First-principles data

Al4Sb3Se in Pmm2, on the lattice of Sc4Sb3Se by SevenNet-l3i5 (machine-learned potential) (remark: without LO-TO splitting) => highest zone-center phonon 213 cm⁻¹